Simulation summary

We ran DFT (PBEsol) on Ti2SiPb (Pmmm) (remark: doubtful: the cell's symmetry or starting geometry may have kept it from a lower structure) and found that its DOS near E_F (about ±0.4 eV) is 0.765 states/eV per atom.
When PtPdSiGe (#7) (m/n superlattice, m = 2, n = 2) is calculated with DFT (PBE), the DOS near E_F (about ±0.4 eV) is 0.310 states/eV per atom.
We ran DFT (PBEsol) on PdPtBiSn (#156) (m/n superlattice, m = 1, n = 1) and found that its DOS near E_F (about ±0.4 eV) is 0.428 states/eV per atom.
When Si2SnGe (Pmm2) (2 + 2 superlattice) is calculated with DFT (PBEsol), the DOS near E_F (about ±0.4 eV) is 0.093 states/eV per atom.